Relaxed structures from a DFT study of Ag on Ge's site at the 90° Shockley partial in Ge (Fd-3m)

They can include metastable forms and reference structures, such as a clean host or a free molecule. Learned potentials proposed many of the starting structures, and made any amorphous part.

The defect in the dipole's cell (AgGe575, charge +1), relaxed in r2SCAN:
576
Lattice="19.6666 -19.7399 -0.006 21.9507 19.7399 -0.0039 0 0 16.0607" pbc="T T T"
Ge 17.172 -13.561 0.043
Ge 24.1 -13.558 0.038
Ge 19.487 -12.74 0.034
Ge 26.369 -12.689 0.029
Ge 12.452 -10.278 0.032
Ge 14.791 -9.446 -0.004
Ge 10.131 -6.038 0.046
Ge 34.4 6.956 0.047
Ge 27.415 9.461 -0.003
Ge 29.754 10.294 0.029
Ge 15.821 12.73 0.003
Ge 22.712 12.748 0.031
Ge 18.096 13.573 0.028
Ge 25.024 13.569 0.043
Ge 21.931 -16.855 0.094
Ge 17.274 -16.026 0.082
Ge 7.8 -6.942 0.051
Ge 10.12 -3.515 0.069
Ge 33.159 -2.995 0.084
Ge 5.274 -2.866 0.109
Ge 39.561 -0.417 0.148
Ge 36.909 2.879 0.091
Ge 9.039 3.031 0.114
Ge 32.06 3.547 0.086
Ge 4.536 3.728 0.098
Ge 32.063 6.068 0.053
Ge 17.986 16.03 0.08
Ge 24.917 16.03 0.085
Ge 20.26 16.868 0.083
Ge 2.579 0.424 0.191
Ge 37.165 0.408 0.189
Ge 4.935 -0.407 0.262
Ge 9.487 0.653 0.544
Ge 32.677 -0.637 0.627
Ge 11.865 0.669 1.488
Ge 30.314 -0.652 1.575
Ge 16.453 -0.41 1.763
Ge 23.387 -0.404 1.847
Ge 18.815 0.416 1.828
Ge 25.736 0.43 1.807
Ge 29.774 -10.226 1.939
Ge 32.087 -7.093 1.937
Ge 25.222 -6.992 1.945
Ge 20.661 -6.161 1.944
Ge 27.522 -6.191 1.924
Ge 27.577 -3.754 1.894
Ge 20.773 -3.698 1.905
Ge 13.73 -3.624 1.898
Ge 29.884 -3.042 1.881
Ge 16.133 -2.86 1.892
Ge 23.105 -2.858 1.898
Ge 19.104 2.87 1.888
Ge 26.067 2.879 1.908
Ge 12.308 3.051 1.863
Ge 21.437 3.709 1.902
Ge 28.464 3.656 1.926
Ge 14.621 3.757 1.875
Ge 14.68 6.198 1.918
Ge 21.548 6.172 1.941
Ge 16.979 7.005 1.933
Ge 10.119 7.1 1.938
Ge 12.432 10.233 1.945
Ge 20.654 -13.563 2.047
Ge 15.989 -12.744 2.046
Ge 22.949 -12.734 2.038
Ge 15.967 -10.269 2.008
Ge 22.911 -10.278 1.994
Ge 18.296 -9.453 1.994
Ge 11.286 -9.417 2.042
Ge 25.202 -9.437 1.983
Ge 18.331 -6.986 1.953
Ge 11.303 -6.907 2.043
Ge 34.354 -6.238 2.024
Ge 13.662 -6.111 1.957
Ge 28.538 6.138 1.971
Ge 7.847 6.256 2.048
Ge 30.896 6.935 2.049
Ge 23.877 6.998 1.954
Ge 30.916 9.442 2.043
Ge 16.998 9.456 1.969
Ge 23.91 9.464 1.993
Ge 19.292 10.287 1.988
Ge 26.239 10.283 2.008
Ge 19.251 12.745 2.029
Ge 26.214 12.756 2.044
Ge 21.544 13.573 2.041
Ge 18.467 -16.849 2.096
Ge 20.762 -16.022 2.092
Ge 13.663 -13.581 2.062
Ge 6.588 -6.142 2.063
Ge 34.29 -3.803 2.078
Ge 6.507 -3.668 2.102
Ge 36.515 -2.883 2.099
Ge 8.826 -2.766 2.115
Ge 33.372 2.787 2.12
Ge 5.686 2.897 2.115
Ge 35.692 3.682 2.093
Ge 7.908 3.825 2.11
Ge 21.431 16.032 2.085
Ge 23.724 16.859 2.096
Ge 1.444 -0.419 2.177
Ge 40.698 0.423 2.155
Ge 36.144 -0.429 2.273
Ge 6.05 0.446 2.29
Ge 8.43 -0.323 2.48
Ge 33.774 0.35 2.521
Ge 12.932 -0.309 3.573
Ge 29.268 0.327 3.639
Ge 15.332 0.427 3.748
Ge 19.927 -0.414 3.849
Ge 26.873 -0.413 3.778
Ge 28.627 -9.445 3.948
Ge 28.629 -7.027 3.933
Ge 30.944 -6.323 3.931
Ge 24.113 -6.146 3.947
Ge 30.945 -3.922 3.902
Ge 17.282 -3.693 3.908
Ge 24.217 -3.687 3.909
Ge 19.641 -2.87 3.908
Ge 26.533 -2.861 3.891
Ge 12.559 -2.759 3.897
Ge 22.277 0.432 3.86
Ge 29.644 2.78 3.916
Ge 15.672 2.875 3.876
Ge 22.565 2.887 3.912
Ge 17.991 3.699 3.898
Ge 24.922 3.714 3.92
Ge 11.257 3.931 3.895
Ge 18.094 6.162 3.938
Ge 11.261 6.333 3.933
Ge 13.577 7.034 3.932
Ge 19.493 -12.735 4.049
Ge 26.369 -12.69 4.043
Ge 12.453 -10.277 4.047
Ge 19.46 -10.272 4.007
Ge 26.336 -10.256 3.994
Ge 14.792 -9.445 4.011
Ge 21.771 -9.445 3.996
Ge 14.824 -6.959 3.97
Ge 21.803 -6.983 3.956
Ge 17.177 -6.161 3.955
Ge 25.028 6.179 3.961
Ge 20.406 6.994 3.952
Ge 27.379 6.984 3.981
Ge 13.58 9.453 3.952
Ge 20.438 9.455 3.99
Ge 27.412 9.466 4.016
Ge 15.87 10.265 3.985
Ge 22.748 10.284 4.004
Ge 29.75 10.3 4.048
Ge 15.838 12.701 4.027
Ge 22.714 12.746 4.042
Ge 18.106 13.567 4.044
Ge 21.932 -16.854 4.106
Ge 17.285 -16.018 4.098
Ge 17.181 -13.555 4.058
Ge 24.101 -13.558 4.052
Ge 7.797 -6.937 4.069
Ge 10.13 -6.037 4.063
Ge 10.119 -3.514 4.085
Ge 33.164 -3.014 4.105
Ge 5.275 -2.867 4.12
Ge 36.928 2.882 4.112
Ge 9.037 3.029 4.129
Ge 32.084 3.535 4.092
Ge 4.536 3.729 4.111
Ge 32.072 6.058 4.064
Ge 34.405 6.958 4.063
Ge 25.024 13.569 4.055
Ge 18.004 16.022 4.097
Ge 24.919 16.03 4.096
Ge 20.274 16.865 4.104
Ge 39.626 -0.413 4.189
Ge 2.576 0.423 4.19
Ge 37.276 0.422 4.245
Ge 4.933 -0.408 4.266
Ge 32.717 -0.643 4.576
Ge 9.484 0.651 4.561
Ge 11.861 0.668 5.505
Ge 30.352 -0.654 5.554
Ge 16.453 -0.41 5.784
Ge 25.769 0.427 5.811
Ge 32.089 -7.089 5.947
Ge 27.528 -6.183 5.936
Ge 20.776 -3.695 5.92
Ge 27.588 -3.743 5.902
Ge 13.73 -3.624 5.915
Ge 29.901 -3.039 5.888
Ge 16.133 -2.86 5.91
Ge 23.108 -2.854 5.912
Ge 23.408 -0.402 5.858
Ge 18.815 0.418 5.852
Ge 19.103 2.873 5.907
Ge 26.077 2.877 5.919
Ge 12.306 3.049 5.878
Ge 28.477 3.647 5.929
Ge 21.436 3.711 5.924
Ge 14.619 3.755 5.892
Ge 14.68 6.196 5.936
Ge 15.97 -10.267 6.023
Ge 22.915 -10.273 6.009
Ge 29.775 -10.226 5.952
Ge 18.299 -9.451 6.009
Ge 25.207 -9.432 5.997
Ge 18.334 -6.984 5.968
Ge 25.228 -6.986 5.959
Ge 34.363 -6.252 6.035
Ge 20.663 -6.158 5.959
Ge 13.662 -6.111 5.973
Ge 28.544 6.131 5.98
Ge 21.545 6.174 5.961
Ge 16.981 6.995 5.952
Ge 23.874 7 5.974
Ge 10.118 7.099 5.952
Ge 17.005 9.441 5.987
Ge 23.908 9.466 6.011
Ge 12.432 10.236 5.955
Ge 19.296 10.28 6.002
Ge 26.236 10.286 6.027
Ge 19.262 12.736 6.04
Ge 18.482 -16.845 6.111
Ge 20.772 -16.015 6.107
Ge 13.669 -13.583 6.077
Ge 20.661 -13.558 6.062
Ge 15.993 -12.742 6.06
Ge 22.954 -12.729 6.053
Ge 11.287 -9.418 6.056
Ge 11.303 -6.907 6.058
Ge 6.585 -6.138 6.08
Ge 34.304 -3.821 6.088
Ge 6.503 -3.664 6.118
Ge 36.526 -2.89 6.108
Ge 8.824 -2.765 6.131
Ge 33.384 2.774 6.13
Ge 5.682 2.897 6.13
Ge 35.701 3.681 6.109
Ge 7.905 3.825 6.124
Ge 7.846 6.256 6.062
Ge 30.902 6.929 6.059
Ge 30.917 9.439 6.055
Ge 26.211 12.759 6.061
Ge 21.552 13.569 6.056
Ge 21.446 16.026 6.099
Ge 23.735 16.858 6.112
Ge 1.484 -0.418 6.198
Ge 40.765 0.433 6.177
Ge 36.174 -0.433 6.274
Ge 6.038 0.444 6.305
Ge 8.422 -0.323 6.496
Ge 33.8 0.332 6.485
Ge 12.928 -0.308 7.588
Ge 29.31 0.329 7.643
Ge 26.909 -0.412 7.786
Ge 15.327 0.427 7.763
Ge 28.633 -7.023 7.945
Ge 30.948 -6.317 7.942
Ge 30.959 -3.915 7.914
Ge 17.285 -3.692 7.924
Ge 24.223 -3.682 7.921
Ge 19.646 -2.868 7.925
Ge 26.54 -2.856 7.901
Ge 12.557 -2.758 7.913
Ge 19.947 -0.413 7.867
Ge 22.308 0.429 7.88
Ge 29.659 2.784 7.924
Ge 15.671 2.875 7.893
Ge 22.575 2.885 7.929
Ge 17.989 3.7 7.917
Ge 24.936 3.706 7.938
Ge 11.255 3.932 7.91
Ge 11.26 6.335 7.949
Ge 13.575 7.037 7.947
Ge 19.462 -10.269 8.022
Ge 26.338 -10.253 8.009
Ge 14.793 -9.445 8.025
Ge 21.774 -9.442 8.011
Ge 28.629 -9.442 7.961
Ge 14.825 -6.958 7.985
Ge 21.807 -6.98 7.971
Ge 17.178 -6.161 7.97
Ge 24.117 -6.142 7.961
Ge 18.094 6.161 7.959
Ge 25.033 6.175 7.977
Ge 20.405 6.997 7.972
Ge 27.386 6.975 7.994
Ge 13.578 9.46 7.967
Ge 20.437 9.458 8.009
Ge 27.414 9.461 8.03
Ge 15.874 10.253 7.999
Ge 22.747 10.286 8.023
Ge 15.848 12.687 8.036
Ge 21.932 -16.853 8.126
Ge 17.295 -16.014 8.112
Ge 17.186 -13.552 8.073
Ge 24.101 -13.557 8.068
Ge 19.497 -12.732 8.064
Ge 26.37 -12.688 8.058
Ge 12.455 -10.277 8.062
Ge 7.797 -6.937 8.082
Ge 10.13 -6.036 8.077
Ge 10.118 -3.514 8.1
Ge 33.187 -3.028 8.106
Ge 5.274 -2.865 8.141
Ge 36.942 2.881 8.123
Ge 9.036 3.031 8.144
Ge 32.096 3.531 8.102
Ge 4.536 3.73 8.129
Ge 32.078 6.057 8.075
Ge 34.409 6.957 8.075
Ge 29.751 10.3 8.06
Ge 22.713 12.748 8.063
Ge 18.115 13.557 8.051
Ge 25.023 13.571 8.075
Ge 18.019 16.009 8.1
Ge 24.918 16.032 8.118
Ge 20.286 16.861 8.112
Ge 39.664 -0.414 8.183
Ge 2.578 0.425 8.224
Ge 37.335 0.425 8.222
Ge 4.934 -0.406 8.294
Ge 32.793 -0.645 8.566
Ge 9.48 0.653 8.575
Ge 11.858 0.67 9.519
Ge 30.423 -0.647 9.557
Ge 16.452 -0.409 9.795
Ge 25.829 0.418 9.842
Ge 27.531 -6.179 9.947
Ge 20.783 -3.694 9.936
Ge 27.595 -3.739 9.91
Ge 13.73 -3.624 9.929
Ge 29.904 -3.02 9.892
Ge 16.133 -2.86 9.924
Ge 23.12 -2.854 9.93
Ge 23.446 -0.404 9.883
Ge 18.814 0.417 9.861
Ge 19.104 2.872 9.921
Ge 26.096 2.873 9.939
Ge 12.305 3.051 9.894
Ge 21.438 3.711 9.936
Ge 14.618 3.756 9.907
Ge 15.967 -10.269 10.037
Ge 22.915 -10.273 10.024
Ge 29.774 -10.22 9.967
Ge 18.298 -9.453 10.024
Ge 25.208 -9.431 10.011
Ge 32.084 -7.073 9.967
Ge 18.334 -6.984 9.983
Ge 25.231 -6.985 9.973
Ge 34.374 -6.277 10.041
Ge 20.665 -6.159 9.974
Ge 13.662 -6.111 9.987
Ge 28.498 3.635 9.951
Ge 28.551 6.124 9.996
Ge 14.679 6.199 9.95
Ge 21.547 6.174 9.975
Ge 16.98 7 9.971
Ge 23.877 6.999 9.987
Ge 10.119 7.103 9.968
Ge 17.002 9.45 10.01
Ge 23.91 9.465 10.026
Ge 12.43 10.244 9.973
Ge 19.295 10.286 10.022
Ge 26.238 10.284 10.04
Ge 18.473 -16.849 10.132
Ge 20.767 -16.019 10.126
Ge 13.666 -13.589 10.089
Ge 20.658 -13.561 10.079
Ge 15.992 -12.748 10.074
Ge 22.953 -12.73 10.069
Ge 11.288 -9.416 10.069
Ge 11.303 -6.906 10.072
Ge 6.587 -6.141 10.096
Ge 34.308 -3.846 10.095
Ge 6.505 -3.666 10.135
Ge 36.536 -2.907 10.1
Ge 8.825 -2.765 10.147
Ge 33.399 2.717 10.12
Ge 5.685 2.898 10.147
Ge 35.7 3.667 10.117
Ge 7.908 3.827 10.14
Ge 7.847 6.259 10.078
Ge 30.904 6.934 10.065
Ge 30.918 9.442 10.066
Ge 19.253 12.743 10.063
Ge 26.213 12.758 10.077
Ge 21.547 13.572 10.076
Ge 21.436 16.03 10.122
Ge 23.728 16.86 10.134
Ge 1.461 -0.416 10.228
Ge 36.255 -0.443 10.227
Ge 40.725 0.424 10.214
Ge 6.045 0.446 10.325
Ge 8.426 -0.323 10.514
Ge 33.928 0.261 10.485
Ge 12.929 -0.307 11.601
Ge 29.449 0.302 11.717
Ge 26.981 -0.437 11.825
Ge 15.328 0.427 11.776
Ge 30.962 -3.862 11.93
Ge 17.285 -3.692 11.937
Ge 24.231 -3.686 11.939
Ge 19.646 -2.87 11.937
Ge 26.559 -2.872 11.925
Ge 12.558 -2.758 11.928
Ge 19.94 -0.414 11.873
Ge 22.297 0.429 11.879
Ge 15.672 2.876 11.906
Ge 22.575 2.885 11.939
Ge 17.99 3.699 11.931
Ge 24.936 3.708 11.945
Ge 11.256 3.934 11.926
Ge 19.458 -10.274 12.037
Ge 26.339 -10.248 12.025
Ge 14.794 -9.443 12.04
Ge 21.771 -9.446 12.027
Ge 28.633 -9.432 11.977
Ge 14.826 -6.957 11.999
Ge 21.806 -6.983 11.986
Ge 28.634 -7.009 11.96
Ge 30.948 -6.283 11.962
Ge 17.179 -6.161 11.985
Ge 24.119 -6.146 11.978
Ge 33.178 -2.932 12.022
Ge 29.688 2.779 11.95
Ge 18.095 6.162 11.974
Ge 25.034 6.175 11.989
Ge 11.26 6.338 11.964
Ge 13.576 7.038 11.962
Ge 20.406 6.997 11.986
Ge 27.387 6.976 12.005
Ge 13.576 9.462 11.981
Ge 20.437 9.459 12.025
Ge 27.415 9.461 12.043
Ge 15.868 10.267 12.023
Ge 22.748 10.285 12.038
Ge 21.933 -16.853 12.142
Ge 17.278 -16.027 12.131
Ge 17.174 -13.562 12.089
Ge 24.103 -13.555 12.084
Ge 19.49 -12.739 12.08
Ge 26.372 -12.684 12.074
Ge 12.457 -10.272 12.075
Ge 7.799 -6.94 12.098
Ge 10.13 -6.037 12.092
Ge 10.119 -3.514 12.115
Ge 36.915 2.868 12.14
Ge 32.111 3.546 12.081
Ge 4.539 3.73 12.144
Ge 32.083 6.066 12.075
Ge 34.409 6.964 12.085
Ge 29.753 10.296 12.075
Ge 15.833 12.71 12.068
Ge 22.712 12.748 12.078
Ge 18.105 13.569 12.078
Ge 25.024 13.57 12.089
Ge 17.993 16.024 12.123
Ge 24.918 16.031 12.133
Ge 20.268 16.863 12.137
Ge 5.274 -2.866 12.156
Ge 39.605 -0.416 12.236
Ge 2.577 0.424 12.24
Ge 9.037 3.032 12.16
Ge 4.934 -0.407 12.309
Ge 37.235 0.398 12.284
Ag 32.534 -0.474 12.445
Ge 9.484 0.654 12.591
Ge 11.862 0.67 13.534
Ge 30.378 -0.635 13.808
Ge 16.453 -0.409 13.808
Ge 25.795 0.418 13.825
Ge 27.596 -3.757 13.944
Ge 20.778 -3.697 13.948
Ge 13.73 -3.624 13.943
Ge 29.902 -3.026 13.946
Ge 16.133 -2.86 13.938
Ge 23.114 -2.858 13.94
Ge 23.422 -0.406 13.876
Ge 18.814 0.416 13.873
Ge 19.105 2.871 13.934
Ge 26.088 2.871 13.945
Ge 12.307 3.052 13.909
Ge 21.438 3.71 13.948
Ge 14.62 3.757 13.921
Ge 22.911 -10.278 14.039
Ge 29.772 -10.219 13.983
Ge 18.294 -9.457 14.04
Ge 25.203 -9.437 14.029
Ge 32.074 -7.076 13.974
Ge 18.332 -6.987 13.998
Ge 25.225 -6.993 13.991
Ge 20.663 -6.162 13.989
Ge 27.525 -6.191 13.971
Ge 13.662 -6.111 14.002
Ge 28.488 3.643 13.953
Ge 28.548 6.128 14.007
Ge 14.68 6.2 13.965
Ge 21.548 6.173 13.988
Ge 16.98 7.001 13.985
Ge 23.877 6.999 14
Ge 10.119 7.104 13.983
Ge 17.001 9.451 14.025
Ge 23.91 9.465 14.04
Ge 12.429 10.243 13.985
Ge 19.294 10.287 14.037
Ge 18.47 -16.849 14.146
Ge 20.765 -16.02 14.139
Ge 13.652 -13.588 14.104
Ge 20.654 -13.563 14.094
Ge 15.983 -12.751 14.09
Ge 22.95 -12.734 14.085
Ge 15.963 -10.272 14.053
Ge 11.288 -9.419 14.085
Ge 11.303 -6.908 14.087
Ge 34.333 -6.207 14.052
Ge 6.587 -6.142 14.111
Ge 6.506 -3.666 14.15
Ge 34.245 -3.744 14.07
Ge 36.495 -2.89 14.132
Ge 35.681 3.668 14.135
Ge 7.847 6.259 14.093
Ge 30.907 6.924 14.08
Ge 30.92 9.435 14.082
Ge 26.239 10.284 14.054
Ge 19.252 12.745 14.08
Ge 26.213 12.757 14.091
Ge 21.547 13.571 14.09
Ge 21.433 16.029 14.135
Ge 23.726 16.858 14.147
Ge 8.825 -2.765 14.162
Ge 1.462 -0.418 14.242
Ge 40.727 0.427 14.227
Ge 33.33 2.813 14.159
Ge 5.686 2.898 14.163
Ge 7.909 3.827 14.156
Ge 35.988 -0.455 14.261
Ge 6.046 0.446 14.34
Ge 8.428 -0.322 14.528
Ge 33.535 0.369 14.579
Ge 12.931 -0.309 15.616
Ge 29.205 0.346 15.743
Ge 26.837 -0.425 15.847
Ge 15.33 0.427 15.79
Ge 26.532 -2.875 15.939
Ge 12.559 -2.759 15.942
Ge 19.938 -0.415 15.886
Ge 22.295 0.428 15.891
Ge 15.673 2.875 15.921
Ge 17.991 3.698 15.944
Ge 11.258 3.935 15.941
Ge 26.336 -10.256 16.041
Ge 21.768 -9.449 16.042
Ge 28.627 -9.444 15.996
Ge 14.823 -6.96 16.015
Ge 21.8 -6.987 16.002
Ge 28.629 -7.026 15.982
Ge 30.945 -6.325 15.985
Ge 17.177 -6.162 16
Ge 24.111 -6.151 15.993
Ge 30.946 -3.925 15.963
Ge 17.284 -3.693 15.952
Ge 24.214 -3.692 15.956
Ge 19.645 -2.871 15.951
Ge 29.624 2.792 15.976
Ge 22.573 2.884 15.952
Ge 24.932 3.708 15.957
Ge 18.095 6.16 15.987
Ge 25.034 6.175 16.002
Ge 11.261 6.337 15.979
Ge 13.576 7.04 15.975
Ge 20.406 6.996 15.999
Ge 27.386 6.977 16.019
Ge 13.575 9.462 15.994
Ge 20.437 9.458 16.039
Ge 15.861 10.283 16.025
Ge 19.456 -10.276 16.053
Ge 22.748 10.285 16.052
